Simulation summary

| Compound | Symmetry | Theory | Calculated widest gap near the Fermi level [eV] | Calculated gap between filled and empty levels [eV] |
|---|---|---|---|---|
| SnSiO₄ | P2, monoclinic | PBE+D3(BJ) | 2.130 | 2.130 |